{"formula": "ScAsO₄", "sg": "Cmmm, orthorhombic", "xc": "MACE-MPA-0 (machine-learned potential)", "ΔE_f [eV atom⁻¹]": -2.28}
{"formula": "ordered Al₂Sb₀.₅As₀.₅Bi", "sg": "I4̄, tetragonal", "xc": "MACE-MPA-0 (machine-learned potential)", "ΔE_f [eV atom⁻¹]": -0.09}
{"formula": "Hf₂TaIn", "sg": "P4/mmm, tetragonal", "xc": "optB86b-vdW", "ΔE_f [eV atom⁻¹]": -0.10}
{"formula": "Cs₃K₂AuSb₂", "sg": "R3̄m, rhombohedral", "xc": "PET-MAD-S 1.6+D3(BJ) (machine-learned potential)", "ΔE_f [eV atom⁻¹]": -0.64}
{"formula": "SnAgSb", "sg": "P4/nmm, tetragonal", "xc": "r2SCAN meta-GGA", "ΔE_f [eV atom⁻¹]": 0.14}
{"formula": "In₂Al₃N₂Sb₃", "sg": "R3m, rhombohedral", "xc": "r2SCAN meta-GGA", "ΔE_f [eV atom⁻¹]": 0.05}
{"formula": "La2BiSb2", "sg": "Immm", "xc": "TM", "remark": "doubtful: it includes the strain energy of another functional's geometry", "ΔE_f [eV atom⁻¹]": -1.02}
{"formula": "K2MgTe2", "sg": "Ibam", "xc": "PBEsol+D3(BJ)", "remark": "doubtful: it includes the strain energy of another functional's geometry", "ΔE_f [eV atom⁻¹]": -0.99}
{"formula": "HfCrPt₄", "sg": "Pmmm, orthorhombic", "xc": "HSE06 hybrid DFT", "remark": "not the ground state; doubtful", "ΔE_f [eV atom⁻¹]": -0.70}
{"formula": "Zn₃Hg₃Se₂S₄", "sg": "Cm, monoclinic", "xc": "OFR2", "remark": "doubtful: it includes the strain energy of another functional's geometry", "ΔE_f [eV atom⁻¹]": -0.50}
{"formula": "Sr₂AuSb", "sg": "Amm2, orthorhombic", "xc": "PET-OMAD-S (machine-learned potential)", "ΔE_f [eV atom⁻¹]": -0.88}
{"formula": "LuIn₂AuO₆", "sg": "P1̄, triclinic", "xc": "vdW-DF-cx", "ΔE_f [eV atom⁻¹]": -1.80}
{"formula": "Cu₂MgSnS₂Se₂", "sg": "C2, monoclinic", "xc": "r²SCAN+D3(BJ)", "remark": "doubtful: it includes the strain energy of another functional's geometry", "ΔE_f [eV atom⁻¹]": -0.69}
{"formula": "Cd3ZnS3Se", "sg": "P3m1", "xc": "MACE-MPA-0 (machine-learned potential)", "ΔE_f [eV atom⁻¹]": -0.65}
{"formula": "ZrSi₂C₃", "sg": "Pmm2, orthorhombic", "xc": "r2SCAN meta-GGA", "ΔE_f [eV atom⁻¹]": -0.12}
{"formula": "VB3", "sg": "R-3m", "xc": "vdW-DF", "ΔE_f [eV atom⁻¹]": -0.39}
{"formula": "Ti₂W", "sg": "C2/m, monoclinic", "xc": "RPA@r²SCAN", "remark": "doubtful: it includes the strain energy of another functional's geometry", "ΔE_f [eV atom⁻¹]": 0.08}
{"formula": "AgPdIn₂Bi₂", "sg": "F222, orthorhombic", "xc": "DFT (PBEsol)", "ΔE_f [eV atom⁻¹]": -0.13}
{"formula": "Na₂AgAuTe₂", "sg": "P6̄m2, hexagonal", "xc": "DFT (PBEsol)", "ΔE_f [eV atom⁻¹]": -0.48}
{"formula": "TiCuZnAl", "sg": "F4̄3m, cubic", "xc": "OFR2", "ΔE_f [eV atom⁻¹]": -0.21}
{"formula": "Ta₄TiW₅", "sg": "P4/mmm, tetragonal", "xc": "r2SCAN meta-GGA", "ΔE_f [eV atom⁻¹]": -0.05}
{"formula": "HgSnCl₆", "sg": "R3̄, rhombohedral", "xc": "DFT (PBEsol)", "ΔE_f [eV atom⁻¹]": -0.82}
{"formula": "AgAl5", "sg": "P4/mmm", "xc": "HSE06 hybrid DFT", "ΔE_f [eV atom⁻¹]": 0.00}
{"formula": "FeNbF₆", "sg": "Fm3̄m, cubic", "xc": "DFT (PBEsol)", "ΔE_f [eV atom⁻¹]": -2.58}
{"formula": "LaTaO4", "sg": "Cmc21", "xc": "DFT (PBEsol)", "ΔE_f [eV atom⁻¹]": -3.29}
{"formula": "TaIr2Ga", "sg": "P4/mmm", "xc": "BEEF-vdW", "ΔE_f [eV atom⁻¹]": -0.57}
{"formula": "CaCu₂GaAl", "sg": "I4̄m2, tetragonal", "xc": "PBEsol+D3(BJ)", "ΔE_f [eV atom⁻¹]": -0.27}
{"formula": "ordered Mg₀.₇₅Hg₀.₂₅S₀.₇₅Te₀.₂₅", "sg": "Pmm2, orthorhombic", "xc": "SevenNet-0 (machine-learned potential)", "ΔE_f [eV atom⁻¹]": -1.00}
{"formula": "ordered Si₁.₅Ge₁.₅N₄", "sg": "R3̄m, rhombohedral", "xc": "DFT (PBEsol)", "ΔE_f [eV atom⁻¹]": -0.65}
{"formula": "Rh₂CdIn₃", "sg": "Fmmm, orthorhombic", "xc": "DFT-LDA", "ΔE_f [eV atom⁻¹]": -0.32}
{"formula": "Mg₄NbS₄O", "sg": "Cm, monoclinic", "xc": "MACE-MPA-0 (machine-learned potential)", "ΔE_f [eV atom⁻¹]": -1.28}
{"formula": "C15 TaCo2", "sg": "Fd-3m", "xc": "DFT-LDA", "remark": "doubtful: it includes the strain energy of another functional's geometry", "ΔE_f [eV atom⁻¹]": -0.25}